Computed values

## IGZO [R3m], Zr_{Ga}
hybrid DFT (HSE06) results
remark: a further charge may be stable; this method missed its lab check
highest thermodynamically stable charge state: 1 e
lowest charge state that is stable: 0.00 e

## α-quartz silicon(IV) oxide [P3₂21], N_{O}–N_{O} pair, charge +1, spin 1/2, about C1 symmetry, nucleus: N with 1 N at 1.38 Å and 2 Si at 1.81 to 1.87 Å, part of the defect and with the most spin
hybrid DFT (HSE06) results
nitrogen-14 hyperfine interaction tensor eigenvalue closest to zero: -2.66 MHz
intermediate-magnitude principal value of the ¹⁴N hyperfine tensor: -3.14 MHz
¹⁴N HFC tensor principal value of greatest magnitude: 71.6 MHz
core-polarization contribution to the ¹⁴N isotropic hyperfine coupling constant: -24.6 MHz